Calculated properties

Formula & Method & Remark & Static dielectric constant \\
\hline
amorphous As34Ge29Se37 & r²SCAN & a learned potential made the glass & 14.337 \\
a-Zn0.28In0.25Sn0.25Hf0.22O1.595 & r²SCAN & a learned potential made the glass & 16.378 \\
amorphous In76Sn24 oxide & r²SCAN & a learned potential made the glass & 15.973 \\
amorphous Hf79Y21 oxynitride with 44% N & r²SCAN & a learned potential made the glass & 23.494 \\
a-Ge26In19Se55 & r²SCAN & a learned potential made the glass & 22.026 \\
a-Zr0.59Hf0.31Nb0.1O2.05 & r²SCAN & a learned potential made the glass & 23.632 \\
a-Si0.39Mg0.35B0.26OxNy (N/(N+O) = 0.22) & r²SCAN & a learned potential made the glass & 7.065 \\
a-Y0.71Si0.29OxNy (N/(N+O) = 0.05) & r²SCAN & a learned potential made the glass & 15.248 \\